First-principles data

crystal  space group  theory  ΔEg(ZPR) at fixed lattice constants [meV]  fixed-cell bandgap shift ΔEg at T = 300 K [meV]
antifluorite Li2Te  Fm-3m  PBEsol's harmonic phonons  -129  -203
cubic perovskite MgRbF3  Pm-3m  PBEsol's harmonic phonons  -660  -874